Simulation summary

compound & symmetry & system & method & remark & net spin moment of the cell [μB] & largest spin moment on one atom [μB] \\
\hline
AlB$_2$P$_3$ & #156 & lead substituting for aluminum (PbAl), 1/4 substitution & PBE+D3 & doubtful & 0.005 & 0.000 \\
IrS$_2$ & #62 & phosphorus substituting for sulfur (PS) (site 4 of 4), 1/32 substitution & revPBE & - & 0.962 & 0.336 \\
ordered Sc$_{0.25}$Ga$_{0.25}$Al$_{0.5}$N & #156 & zinc substituting for aluminum (ZnAl) (site 1 of 2), 1/8 substitution & DFT (PBEsol) & - & 1 & 0.252 \\
BaSr2O3 & P-3m1 & neutral O vacancy (next to 6 Sr), 24-atom cell & DFT (PBEsol) & doubtful: the moment doesn't fit the electron count, so bands are partly filled on this k-mesh & 0.667 & 0.013 \\